DFT results

According to PBEsol ΔSCF on r2SCAN+rVV10 geometries, a Ta atom (in C10H28N5Ta; bonded to 5 N, and to O of the surface) of reacted Ta(NMe2)5 (split into C10H28N5Ta (on Ir and O) and 2 × H (on Ir)) on Ir(111), with a quarter layer of O in fcc hollows (2×2) (coverage 0.98 per nm²) (remark: its lab check passed, but had no case like this; its calibration, in a metal, may not carry over; other products may be lower; less sure for a transition metal in a compound) has a Ta 4f7/2 BE (vs. E$_F$, one-point calibration to experiment) of 23.90 eV.
According to PBEsol ΔSCF on r2SCAN+rVV10 geometries, a Ta atom (bonded to 5 Cl, and to O of the surface) of intact adsorbed TaCl5 on (OH + H)/Si(100)-(2×1) (one pair per dimer, all OH on one side of the row) (surface concentration Γ = 0.85 nm⁻²) (remark: its lab check passed, but had no case like this; its calibration, in a metal, may not carry over; less sure, as electrons probably drifted into a level that the hole pulls down; less sure for a transition metal in a compound) has a binding energy E$_b$ of the tantalum 4f7/2 level with respect to the vacuum level of the surface without adsorbates (calibrated to one measured line) of 30.50 eV.
At the r2SCAN ΔSCF on r2SCAN+rVV10 geometries level, a surface Ta atom (bonded to 5 N, and to N of the adsorbate; 0.6 Å below the adsorbate-free surface's top heavy atom) beside reacted N2O (split into N2 (on Ta) and O (on Ta)) on structurally distorted (100)-oriented cubic TaN with a bare surface (surface concentration Γ = 0.65 nm⁻²) (remark: its lab check passed, but had no case like this; the thin slab distorts; the surface is metastable, as it has a lower form; the slab is probably too thin, so it may be 0.4 eV off; its calibration, in a metal, may not carry over; other products may be lower) shows a Ta 4f7/2 BE (vs. E$_F$, one-point calibration to experiment) of 23.81 eV.
According to HSE06 ΔSCF on r2SCAN+rVV10 geometries, a Ta atom (in C10H30N5Ta; bonded to 5 N, and to O of the surface) of reacted Ta(NMe2)5 (split into C8H24N4Ta (on Ga and O) and C2H6N (on Ga)) on bare amorphous InGaZnO4 (coverage 0.86 per nm²) (remark: its lab check passed, but had no case like this; one small patch, and a learned potential made the glass; its calibration, in a metal, may not carry over; other products may be lower; less sure for a transition metal in a compound) has a binding energy E$_b$ of the tantalum 4f7/2 level with respect to the vacuum level of the surface without adsorbates (calibrated to one measured line) of 30.89 eV.
According to PBEsol ΔSCF on r2SCAN+rVV10 geometries, a Ta atom (bonded to 5 Cl, and to O of the surface) of intact adsorbed TaCl5 on SiO$_2$ (amorphous, 4.1 surface OH per nm²) (surface concentration Γ = 0.69 nm⁻²) (remark: its lab check passed, but had no case like this; one small patch, and a learned potential made the glass; the surface is metastable, as it has a lower form; its calibration, in a metal, may not carry over; less sure for a transition metal in a compound) has a binding energy E$_b$ of the tantalum 4f7/2 level with respect to the vacuum level of the surface without adsorbates (calibrated to one measured line) of 32.21 eV.
According to r2SCAN ΔSCF on r2SCAN+rVV10 geometries, a surface Ta atom (bonded to 6 C; 2.3 Å below the surface's top heavy atom; one of 13 alike) of clean TaC(100) slab (remark: its lab check passed, but had no case like this; its calibration, in a metal, may not carry over) has a Ta 4f7/2 BE (vs. E$_F$, one-point calibration to experiment) of 23.48 eV.
At the PBEsol ΔSCF on r2SCAN+rVV10 geometries level, a surface Ta atom (bonded to 10 Ta, and to O of the adsorbate; level with the adsorbate-free surface's top heavy atom; one of 3 alike) beside reacted acetic acid (split into C2H3O (on Ta) and OH (on Ta)) on bare Ta(110) (coverage 0.81 per nm²) (remark: other products may be lower) shows a Ta 4f7/2 BE (vs. E$_F$, one-point calibration to experiment) of 22.14 eV and a Ta 4f7/2 core-level shift with respect to the substrate line of 0.58 eV.
According to r2SCAN ΔSCF on r2SCAN+rVV10 geometries, a Ta atom (in C8H24N4Ta; bonded to 4 N, and to O of the surface) of the adsorbed product of the step O-H* + Ta(NMe2)5 → O-Ta(NMe2)4* + HNMe2 on (0001)-oriented α-Al$_2$O$_3$ with its surface hydroxylated to 15.3 bridging OH per nm² (surface concentration Γ = 0.73 nm⁻²) (remark: its lab check passed, but had no case like this; its calibration, in a metal, may not carry over; the product may have lower forms; less sure for a transition metal in a compound) has a binding energy E$_b$ of the tantalum 4f7/2 level with respect to the vacuum level of the surface without adsorbates (calibrated to one measured line) of 28.93 eV.
According to RPBE ΔSCF on r2SCAN+rVV10 geometries, a Ta atom (bonded to 5 Cl, and to 2 Mo of the surface) of intact adsorbed TaCl5 on adsorbate-free Mo(110) (surface concentration Γ = 0.89 nm⁻²) (remark: its lab check passed, but had no case like this; its calibration, in a metal, may not carry over; at best metastable, as a reacted form is lower; less sure for a transition metal in a compound) has a Ta 4f7/2 BE (vs. E$_F$, one-point calibration to experiment) of 23.51 eV.
According to RPBE ΔSCF on r2SCAN+rVV10 geometries, a Ta atom (in Cl4Ta; bonded to 4 Cl, and to 2 Ru of the surface) of the adsorbed product of the step TaCl5 → TaCl4* + Cl* on adsorbate-free Ru(0001) (surface concentration Γ = 0.99 nm⁻²) (remark: its lab check passed, but had no case like this; its calibration, in a metal, may not carry over; the product may have lower forms; less sure for a transition metal in a compound) has a Ta 4f7/2 BE (vs. E$_F$, one-point calibration to experiment) of 23.93 eV.
According to r2SCAN ΔSCF on r2SCAN+rVV10 geometries, a Ta atom (in Cl4Ta; bonded to 4 Cl, and to 2 Ru and 2 Al of the surface) of reacted TaCl5 (split into Cl4Ta (on Al and Ru) and Cl (on Al and Ru)) on clean RuAl(110) slab (surface concentration Γ = 1.00 nm⁻²) (remark: its lab check passed, but had no case like this; its calibration, in a metal, may not carry over; other products may be lower; less sure for a transition metal in a compound) has a Ta 4f7/2 BE (vs. E$_F$, one-point calibration to experiment) of 24.26 eV.
At the r2SCAN ΔSCF on r2SCAN+rVV10 geometries level, a Ta atom (in Cl4H5HfN3Ta; bonded to 2 N and 4 Cl) of the adsorbed product of the step Hf-N-H* + TaCl5 → Hf-N-TaCl4* + HCl (earlier: HfCl4 binds at N-H and loses Cl as HCl, then NH3 replaces the grafted group's Cl with NH2, releasing HCl (three times)) on β-Si3N4(0001) with 6.0 NH2 and 6.0 NH per nm² (coverage 0.67 per nm²) (remark: its lab check passed, but had no case like this; its calibration, in a metal, may not carry over; the product may have lower forms; less sure for a transition metal in a compound) shows a binding energy E$_b$ of the tantalum 4f7/2 level with respect to the vacuum level of the surface without adsorbates (calibrated to one measured line) of 29.44 eV.
At the PBEsol ΔSCF on r2SCAN+rVV10 geometries level, a Ta atom (bonded to 5 Cl, and to 2 Ni and Si of the surface) of intact adsorbed TaCl5 on clean NiSi(010) (Pnma setting, b the shortest axis) (surface concentration Γ = 0.89 nm⁻²) (remark: its lab check passed, but had no case like this; the thin slab distorts; the surface is metastable, as it has a lower form; its calibration, in a metal, may not carry over; at best metastable, as a reacted form is lower; less sure for a transition metal in a compound) shows a Ta 4f7/2 BE (vs. E$_F$, one-point calibration to experiment) of 24.63 eV.
At the HSE06 ΔSCF on r2SCAN+rVV10 geometries level, a Ta atom (in C10H31N5Ta; bonded to 5 N, and to O of the surface) of reacted Ta(NMe2)5 (turned into C10H31N5Ta (with H from the slab, on Hf and O)) on hydroxylated m-HfO$_2$($\bar{1}$11) with terminal and bridging OH coverages of 2.3 and 2.3 nm⁻² (surface concentration Γ = 0.76 nm⁻²) (remark: its lab check passed, but had no case like this; its calibration, in a metal, may not carry over; other products may be lower; less sure for a transition metal in a compound) shows a binding energy E$_b$ of the tantalum 4f7/2 level with respect to the vacuum level of the surface without adsorbates (calibrated to one measured line) of 29.53 eV.